* BaTa2F11 (space group Ibam): r2SCAN atomic volume 16.9 Å^3/atom